Computed values

| Compound | Case | Theory | Remark | Principal ¹⁸³W hyperfine value (smallest in size) [MHz] | Principal ¹⁸³W hyperfine value (middle in size) [MHz] | Principal ¹⁸³W hyperfine value (largest in size) [MHz] |
|---|---|---|---|---|---|---|
| 4H-SiC | W substitutional on Si, 4H polytype, charge -1, spin 3/2, on the hexagonal site of Si, about C3v symmetry, nucleus: W with 4 C at 2.03 to 2.09 Å, part of the defect and with the most spin | HSE | transition-metal guests' couplings missed their lab check; much of the isotropic part may be the PAW potential's error; the PAW potential made test molecules' isotropic parts too large; the orbital term is left out, and may be large; the isotropic part lacks core polarization; in a test radical the isotropic part was over 25% off the all-electron value | -35.3 | -74.0 | -74.0 |